LaPdIn$_2$ in Cmcm, #63 | DFT-r2SCAN | superconducting temperature at other mu star (0.10) 3.8 K | superconducting temperature at other mu star (0.16) 2.1 K
V$_4$AlC$_3$ MAX phase | DFT-r2SCAN | superconducting temperature at other mu star (0.10) 0.00 K | superconducting temperature at other mu star (0.16) 0.00 K
IrB in Cmcm, #63 | PBEsol + spin-orbit coupling | superconducting temperature at other mu star (0.10) 0.00 K | superconducting temperature at other mu star (0.16) 0.00 K
Hf$_2$Pd in I4/mmm, #139 | DFT-r2SCAN | superconducting temperature at other mu star (0.10) 0.24 K | superconducting temperature at other mu star (0.16) 0.00 K
Ti$_5$CN$_4$ in Immm, #71 | DFT-r2SCAN | superconducting temperature at other mu star (0.10) 11 K | superconducting temperature at other mu star (0.16) 5.2 K
orthorhombic Y$_3$Ge$_5$ | DFT-r2SCAN | superconducting temperature at other mu star (0.10) 6.1 K | superconducting temperature at other mu star (0.16) 3.7 K
Hf$_5$ZnSb$_3$ in P6$_3$/mcm, #193 | DFT-r2SCAN | superconducting temperature at other mu star (0.10) 0.11 K | superconducting temperature at other mu star (0.16) 0.00 K
MgNi3Si6 in R-3m | DFT-r2SCAN | superconducting temperature at other mu star (0.10) 0.00 K | superconducting temperature at other mu star (0.16) 0.00 K
Hf$_3$Se$_2$ in I4/mmm, #139 | DFT-r2SCAN | superconducting temperature at other mu star (0.10) 0.00 K | superconducting temperature at other mu star (0.16) 0.00 K
Y$_3$RhZn$_2$ in Cmmm, #65 | DFT-r2SCAN | superconducting temperature at other mu star (0.10) 0.45 K | superconducting temperature at other mu star (0.16) 0.00 K
La$_3$Mg$_3$In$_8$ in Immm, #71 | DFT-r2SCAN | superconducting temperature at other mu star (0.10) 0.15 K | superconducting temperature at other mu star (0.16) 0.00 K
BiPdSe in P2$_1$3, #198 | DFT-r2SCAN | superconducting temperature at other mu star (0.10) 0.51 K | superconducting temperature at other mu star (0.16) 0.00 K
NaPt$_3$B in P6/mmm, #191 | DFT-r2SCAN | superconducting temperature at other mu star (0.10) 0.00 K | superconducting temperature at other mu star (0.16) 0.00 K
In2BiTe in R-3m | PBEsol + spin-orbit coupling | superconducting temperature at other mu star (0.10) 3.5 K | superconducting temperature at other mu star (0.16) 2.0 K
Mg$_6$Cu$_{16}$Si$_7$ in Fm-3m, #225 | DFT-r2SCAN | superconducting temperature at other mu star (0.10) 0.00 K | superconducting temperature at other mu star (0.16) 0.00 K
Pd$_6$ScO$_8$ in Fm-3m, #225 | DFT-r2SCAN | superconducting temperature at other mu star (0.10) 0.00 K | superconducting temperature at other mu star (0.16) 0.00 K
Ir$_3$Cu in R-3m, #166 | DFT-r2SCAN | superconducting temperature at other mu star (0.10) 0.12 K | superconducting temperature at other mu star (0.16) 0.00 K
LaNiP in P6$_3$/mmc, #194 | DFT-r2SCAN | superconducting temperature at other mu star (0.10) 0.17 K | superconducting temperature at other mu star (0.16) 0.00 K
VWMo$_6$ in P4/mmm, #123 | PBEsol + spin-orbit coupling | superconducting temperature at other mu star (0.10) 0.15 K | superconducting temperature at other mu star (0.16) 0.00 K
ScSn$_2$ in I4$_1$/amd, #141 | PBEsol + spin-orbit coupling | superconducting temperature at other mu star (0.10) 0.60 K | superconducting temperature at other mu star (0.16) 0.00 K
YPdGa2 in Cmcm | DFT-r2SCAN | superconducting temperature at other mu star (0.10) 0.36 K | superconducting temperature at other mu star (0.16) 0.00 K
LaRhBN in P4/nmm, #129 | DFT-r2SCAN | superconducting temperature at other mu star (0.10) 0.00 K | superconducting temperature at other mu star (0.16) 0.00 K
La4SiSe2S in P2/m | DFT-r2SCAN | superconducting temperature at other mu star (0.10) 0.00 K | superconducting temperature at other mu star (0.16) 0.00 K
Ba$_2$Mg$_{17}$ in R-3m, #166 | DFT-r2SCAN | superconducting temperature at other mu star (0.10) 0.36 K | superconducting temperature at other mu star (0.16) 0.00 K
Cu$_2$GeTe$_3$ in Imm2, #44 | PBEsol + spin-orbit coupling | superconducting temperature at other mu star (0.10) 0.00 K | superconducting temperature at other mu star (0.16) 0.00 K
CaPd2P2 in I4/mmm | DFT-r2SCAN | superconducting temperature at other mu star (0.10) 1.4 K | superconducting temperature at other mu star (0.16) 0.37 K
Ba$_2$PtIrN$_2$ in Pmmm, #47 | PBEsol + spin-orbit coupling | superconducting temperature at other mu star (0.10) 0.00 K | superconducting temperature at other mu star (0.16) 0.00 K
ScCuGe in P-62m | DFT-r2SCAN | superconducting temperature at other mu star (0.10) 0.00 K | superconducting temperature at other mu star (0.16) 0.00 K
CaGa$_2$Al$_2$ in I4/mmm, #139 | DFT-r2SCAN | superconducting temperature at other mu star (0.10) 1.8 K | superconducting temperature at other mu star (0.16) 0.53 K
Y$_3$Ir$_2$In$_3$ in P-62m, #189 | DFT-r2SCAN | superconducting temperature at other mu star (0.10) 2.5 K | superconducting temperature at other mu star (0.16) 1.2 K
YHfPd$_4$Al$_2$ in P-6m2, #187 | DFT-r2SCAN | superconducting temperature at other mu star (0.10) 0.56 K | superconducting temperature at other mu star (0.16) 0.00 K
Ti$_4$VRh$_3$ in I4/mmm, #139 | DFT-r2SCAN | superconducting temperature at other mu star (0.10) 0.00 K | superconducting temperature at other mu star (0.16) 0.00 K